formula & space group & case & functional & remark & N(E) within ~0.4 eV of E_F [states/eV per atom] \\
\hline
YPtAu2 & I-4m2 & neutral Y-on-Au antisite (site 2 of 2), 36-atom cell & HSE06 & - & 0.283 \\
hexagonal Ni2Ge (dinickel germanide) & P63/mmc & Mo_Ge, Mo doping level: 25% & r²SCAN & - & 0.711 \\
hexagonal LaNi3Cu2 & P6/mmm & v_Cu×, 36-atom host supercell & WC & - & 0.724 \\
hexagonal ordered ScAs0.5Sb0.5 & P63/mmc & Bi_Sb, 1/8 substitution & LDA & doubtful & 0.285 \\